Calculated properties

transition-state theory on rev-vdW-DF2//r2SCAN+rVV10 (no better than guessing on published processes) predicts that the initial uptake of tricarbonyl(2,3-dimethylbutadiene)ruthenium with no inhibitor on Si(100)-(2×1), with one NH2 and one H on each dimer, and every NH2 on the same side of the row versus methylated amorphous SiO2 (a model of SiOCH), with 2.8 Si-CH3 and 1.4 OH per nm² (p_precursor = 10 Pa) (remark: this method missed its lab check on sticking probabilities; first steps on ideal surfaces, not a film's selectivity; one patch of a glass that a learned potential made; the slab may have a lower form; this approach missed its lab check on selectivity; uptake on SiOCH may be too low) has a log10 of the uptake rate on nitrided Si over that on SiOCH (150 °C) of -4.0.